Simulation summary

Formula & Space group & Case & Theory & a-axis phonon thermal conductivity κ$_{ph}$ [W m-1 K-1] & Lattice thermal conductivity κ$_l$ in the b direction [W m-1 K-1] & Lattice thermal conductivity along the c axis [W m-1 K-1] \\
\hline
MgO$_4$Zn$_3$ & Pmn2$_1$ & at 600 K & DFT (r2SCAN) & 11 & 11 & 13 \\